Crystal & Space group & Case & Theory & Result \\
\hline
Cu$_{3}$Se$_{5}$W & P$\bar{3}$ & - & PET-MAD, harmonic, on a structure that the potential relaxed and DFT didn't & lowest zone-center optical phonon frequency (MLIP, imaginary shown as negative) -8 1/cm; MLIP highest zone-center phonon frequency without the non-analytical correction 310 1/cm; minimum phonon frequency over cell-doubling q-points with a machine-learned interatomic potential (negative values denote imaginary frequencies) -7 1/cm; most negative phonon frequency (MLIP, 0 if no imaginary modes) -8 1/cm; MLIP maximum phonon frequency 310 1/cm \\
GeRu2O6 & Immm & - & DFT-r2SCAN & crystal density 7.53 g/cm^3; E$_{compound}$ − E$_{competing}$ phases 272 meV per atom; cohesive energy (E$_{coh}$) 4.85 eV/atom \\
LaMg$_{2}$MnP$_{3}$ & P6$_{3}$/mmc & - & r2SCAN+rVV10 & crystal density 3.48 g/cm^3; cohesive energy (E$_{coh}$) 4.11 eV/atom \\
Ni$_{2}$V$_{4}$Y$_{3}$ & Fddd & double counting: fixed, bands: pbesol, kelvin: 600 & PBEsol+DMFT at 600 K with a fixed double counting, paramagnetic & band gap of the paramagnetic state from DMFT 0.0 eV; DMFT mass enhancement 1.60; Sommerfeld constant per formula unit calculated within DMFT 40.5 mJ/(mol K²); maximum single-axis long-lived local moment of the paramagnetic phase from DMFT 0.93 μB; largest DMFT instantaneous on-site magnetic moment (z component) 2.24 μB \\
Ti8C2N3 & C2/m & - & DFT-r2SCAN & G-modulus 111 GPa; elastic modulus 278 GPa \\
IrO$_{6}$YZr & P$\bar{1}$ & - & DFT-r2SCAN & ΔH$_{f}$ -2.58 eV/atom \\
cubic BaMoO$_{3}$ & - & - & DFT-r2SCAN & dominant hopping parameter t for the frontier d bands 0.384 eV; variation in orbital energy among the frontier d orbitals 0.00 eV; frontier d-band width W 3.49 eV; electronic dimensionality from the connectivity of the dominant hopping integrals 3 \\
FeNaSe$_{2}$ & Fddd & - & DFT-r2SCAN & largest atomic magnetic moment 3.49 μB; μ_0M_s 0.00 T; energy advantage of parallel spin alignment over the best alternative arrangement -333 meV per magnetic atom \\
As$_{8}$Fe$_{4}$LaSr$_{3}$Zn$_{4}$ & P4mm & - & DFT-r2SCAN & largest atomic magnetic moment 2.80 μB; μ_0M_s 0.00 T; absolute value of the spin polarization at E$_{F}$ 0.00 %; energy advantage of parallel spin alignment over the best alternative arrangement -178 meV per magnetic atom \\
SiTa$_{4}$ & Fmmm & - & DFT-r2SCAN & crystal density 14.65 g/cm^3; E$_{compound}$ − E$_{competing}$ phases 88 meV per atom; cohesive energy (E$_{coh}$) 7.60 eV/atom; DOS at the Fermi level 0.63 per eV per atom \\
Ba3Mn2Sc2Si2O5 & I4/mmm & - & DFT-r2SCAN & ΔH$_{f}$ -2.34 eV/atom \\
O$_{3}$OsTl & R$\bar{3}$ & - & r2SCAN+rVV10 & crystal density 9.04 g/cm^3; E$_{compound}$ − E$_{competing}$ phases 50 meV per atom; cohesive energy (E$_{coh}$) 4.94 eV/atom \\
Sc2TiCoC3 & P4/mmm & - & DFT-PBEsol & crystal density 4.75 g/cm^3; E$_{compound}$ − E$_{competing}$ phases 192 meV per atom; DOS at the Fermi level 0.48 per eV per atom \\
ORh$_{2}$S$_{2}$ & C2/c & - & r2SCAN+rVV10 & net magnetization 0.00 Bohr magnetons per atom \\
Nb$_{2}$O$_{9}$V$_{4}$(01$\bar{1}$2) surface & P3c1 & - & DFT-r2SCAN & γ$_{surf}$ 1.41 J m-2 \\
InNb$_{2}$SnV$_{4}$(1 1 3) surface & P4/mmm & - & DFT-PBEsol & γ$_{surf}$ 2.17 J m-2 \\
Pd9Pt6Cu17 & Fm-3m & - & DFT-r2SCAN & crystal density 12.62 g/cm^3; cohesive energy (E$_{coh}$) 4.43 eV/atom; DOS at the Fermi level 0.495 per eV per atom \\
Fe$_{12}$Ga$_{5}$GeV$_{6}$ & Cmmm & - & DFT-r2SCAN & ΔH$_{f}$ -0.12 eV/atom \\
BeMgO$_{8}$Se$_{2}$ & P$\bar{4}$ & - & DFT-r2SCAN & ΔH$_{f}$ -1.45 eV/atom \\
As$_{14}$CrCs$_{8}$O$_{4}$ & C2 & start: HSE06 & GW (G0W0 from HSE06) & theoretical E$_{g}$ 2.22 eV \\
Cs2K7Ti4HF26 & Cm & - & DFT-r2SCAN & net magnetization 0.00 Bohr magnetons per atom \\
HfMn3Rh4 & Im-3m & (211) surface & DFT-r2SCAN & γ$_{surf}$ 2.31 J m-2 \\
AgPb$_{2}$Te$_{2}$Tl & P3m1 & - & r2SCAN+rVV10 & crystal density 7.39 g/cm^3; E$_{compound}$ − E$_{competing}$ phases 325 meV per atom; cohesive energy (E$_{coh}$) 2.80 eV/atom; DOS at the Fermi level 0.14 per eV per atom \\
BeGaP$_{3}$Si & P3$_{1}$ & - & r2SCAN+rVV10 & crystal density 3.12 g/cm^3; E$_{compound}$ − E$_{competing}$ phases 18 meV per atom; cohesive energy (E$_{coh}$) 4.19 eV/atom \\